Calculated properties

## W2VSe4Te2 [P3m1], -3% biaxial strain in the (0001) plane, other dimensions held
PBEsol+DMFT results
largest screened d-shell local moment in the paramagnetic phase: 0.909 Bohr magnetons
largest equal-time local magnetic moment of any d shell: 2.098 Bohr magnetons
m*/m_band: 1.673

## Ni₂Se₃ [No. 166]
PBEsol+DMFT results
largest screened d-shell local moment in the paramagnetic phase: 0.076 Bohr magnetons
largest equal-time local magnetic moment of any d shell: 1.087 Bohr magnetons
m*/m_band: 1.204

## CrNi₃As₂ [No. 72], cell parameters taken from CrPd₃As₂
PBEsol+DMFT results
largest screened d-shell local moment in the paramagnetic phase: 3.843 Bohr magnetons
largest equal-time local magnetic moment of any d shell: 4.021 Bohr magnetons

## Ru₃Co [No. 71]
PBEsol+DMFT results
largest screened d-shell local moment in the paramagnetic phase: 1.335 Bohr magnetons
largest equal-time local magnetic moment of any d shell: 1.808 Bohr magnetons
m*/m_band: 2.628

## PbNiBiF [No. 129], +0.75% uniaxial strain parallel to [001]
PBEsol+DMFT results
largest screened d-shell local moment in the paramagnetic phase: 0.131 Bohr magnetons
largest equal-time local magnetic moment of any d shell: 0.979 Bohr magnetons
m*/m_band: 1.424

## MnPtNi₂ [No. 123]
PBEsol+DMFT results
largest screened d-shell local moment in the paramagnetic phase: 3.576 Bohr magnetons
largest equal-time local magnetic moment of any d shell: 3.737 Bohr magnetons

## CrMoN₂ [No. 123]
PBEsol+DMFT results
largest screened d-shell local moment in the paramagnetic phase: 2.274 Bohr magnetons
largest equal-time local magnetic moment of any d shell: 2.746 Bohr magnetons

## ReFe2Al [F-43m]
PBEsol+DMFT results
largest screened d-shell local moment in the paramagnetic phase: 2.064 Bohr magnetons
largest equal-time local magnetic moment of any d shell: 2.454 Bohr magnetons